Computed values

[DFT-r2SCAN] GaN (space group F-43m), in tension along [111], other stresses relaxed: distance between the Ga-N neighbours that the load stretches most (at 12.5% tensile strain) = 2.188 Å, distance between the Ga-N neighbours that the load stretches most (at 13.6% tensile strain) = 2.230 Å, distance between the Ga-N neighbours that the load stretches most (at 15% tensile strain) = 2.285 Å, distance between the Ga-N neighbours that the load stretches most (at 17.5% tensile strain) = 2.435 Å